| Compound | Case | Functional | Remark | Log10 of the reaction probability per collision from the gas (300 °C, if the layer doesn't block it) |
|---|---|---|---|---|
| SiH4(a) → SiH3(a) + H(a) on the Mo(110) surface with a preadsorbed bromine density of 6.2 atoms/nm² | supercell area of 1.12 nm² | harmonic transition-state theory on optB88-vdW//rev-vdW-DF2 | the same calculation in rev-vdW-DF2 missed its lab check on clean surfaces' barriers | 0.0 |
| reaction Ru(C6H6)(chd)* → Ru(chd)* + C6H6* on Ru(0001) precovered with 3.8 NH per nm² | 1.59 nm² cell, chd: 1,3-cyclohexadiene | harmonic transition-state theory on optB88-vdW//rev-vdW-DF2 | the same calculation in rev-vdW-DF2 missed its lab check on clean surfaces' barriers; the path may rise further; any barrier to entering the layer is left out; only an estimate, as no saddle converged; may be too fast, as any rise to the separated fragments isn't counted | -3.3 |
| the reaction Rh(cod)(Cp)* → Rh(cod)* + (Cp)* on Rh(111) precovered with 5.1 O per nm² | 1.57 nm² cell, cod: 1,5-cyclooctadiene | harmonic transition-state theory on r2SCAN+rVV10//rev-vdW-DF2 | the same calculation in rev-vdW-DF2 missed its lab check on clean surfaces' barriers; any barrier to entering the layer is left out; the saddle is mainly another motion than the bond's breaking; the slab's lower magnetic state isn't used; may be too fast, as any rise to the separated fragments isn't counted | 0.0 |